According to PET-OMat-S (machine-learned potential), trigonal Ti₄TaCrB₄ in No. 156 has a volume of 13 Å³ per atom.